Calculations on CuRh2Se4 (Fd-3m) with PBE (remark: doubtful) yield a density of electronic states g(E) within roughly 0.4 eV on either side of the Fermi level of 0.466 states/eV per atom.